{"compound": "ordered Mg0.75Zn0.25O", "space_group": "R-3m", "method": "PBEsol", "structural energy difference relative to the Cmmm form [meV/atom]": 2.73}